Calculated properties

1. BiSb5S2Te7 [P1], germanium substitutional on antimony (site 2 of 5), sublattice concentration 1/10: rVV10 lattice constant a 4.291 Å, lattice constant b 10.39 Å, lattice constant c 11.37 Å, mean distance from the doped site to its 6 nearest neighbours 3.082 Å, change in volume per atom -0.993 %
2. CaTi2O4 [Cmcm], barium substitutional on titanium, sublattice concentration 1/12: PBEsol lattice constant a 3.040 Å, lattice constant b 9.846 Å, lattice constant c 10.27 Å, mean distance from the doped site to its 6 nearest neighbours 2.478 Å, change in volume per atom 4.625 %
3. Ag2CuSnSe4 [I-4]: r2SCAN lattice constant a 5.962 Å, lattice constant c 11.47 Å
4. LaBiTe [Pnma], zirconium substitutional on lanthanum, sublattice concentration 1/8: r2SCAN lattice constant a 8.090 Å, lattice constant b 4.389 Å, lattice constant c 11.02 Å, mean distance from the doped site to its 9 nearest neighbours 3.295 Å, change in volume per atom -2.153 %
5. CaZnGe [P63/mmc], Ni substituting for Zn, 1 in 8: r2SCAN lattice constant a 4.208 Å, lattice constant c 8.429 Å, mean distance from the doped site to its 3 nearest neighbours 2.339 Å, change in volume per atom -0.358 %
6. InGaP2 [P1]: r2SCAN lattice constant a 4.000 Å, lattice constant b 6.934 Å, lattice constant c 6.973 Å
7. Pt2PdGe [Fmmm], Sn substituting for Ge, 1 in 8: r2SCAN lattice constant a 7.726 Å, lattice constant b 7.838 Å, lattice constant c 8.070 Å, mean distance from the doped site to its 12 nearest neighbours 2.842 Å, change in volume per atom 1.156 %
8. bcc Fe [Im-3m], V substituting for Fe, 1 in 32: r2SCAN (remark: doubtful) lattice constant a 2.865 Å, mean distance from the doped site to its 8 nearest neighbours 2.494 Å, change in volume per atom -0.198 %